Computed values

1. a free-standing (210) film of 8 cation layers cut from antipolar orthorhombic (Pbca) ZrO2, indexed on a 10.1 × 5.3 × 5.1 Å cell, with 3 H2O taken up on each face per 74 Å² cell: r2SCAN+rVV10 (remark: not checked against measurements; sensitive to the arrangement of H; the k-mesh can miss a band edge) electron affinity (from the bulk band edge, mean of both faces) 2.25 eV